Simulation summary

LDA on r²SCAN+rVV10 geometries predicts that an unsupported (100) thin film of I41/amd anatase TiO2 with a thickness of 8 metal-atom layers (2 by 1 cell, each surface having taken up 10 H2O for every 72 Å²) (remark: not checked against measurements; these methods wrongly put other TiO2 phases below rutile) has an excess energy over bulk rutile (space group P42/mnm) and isolated H2O at 0 K of -488.2 meV per cation and a parent-crystal energy referenced to the bulk P42/mnm rutile phase of -35.8 meV per cation.